{"compound": "bilayer GaS (parallel, AbbA BccB → AbbA CaaC sliding)", "system": "under a vertical pressure of 8 GPa, sites lettered from the bottom, anions in capitals", "method": "DFT-LDA", "remark": "the same calculation in r2SCAN+rVV10 missed its lab check", "width of a shear domain wall (Frenkel-Kontorova model) [nm]": 1.81}
{"compound": "bilayer of BiTeCl (Te-Bi-Cl from the bottom) on BiTeCl (Cl-Bi-Te from the bottom) sliding from AcB CaB to AcB AbC stacking", "system": "sites lettered from the bottom, anions in capitals", "method": "rev-vdW-DF2", "remark": "the same calculation in r2SCAN+rVV10 missed its lab check; sensitive to the choice of valence shells", "width of a shear domain wall (Frenkel-Kontorova model) [nm]": 2.60}
{"compound": "MoSSe bilayer undergoing AbA BcB → AbA CaC interlayer sliding, layers S-Mo-Se (lower) and Se-Mo-S (upper) counted from the bottom", "system": "at +2% biaxial strain, sites lettered from the bottom, anions in capitals", "method": "optB86b-vdW", "remark": "the same calculation in r2SCAN+rVV10 missed its lab check; sensitive to the choice of valence shells", "width of a shear domain wall (Frenkel-Kontorova model) [nm]": 3.69}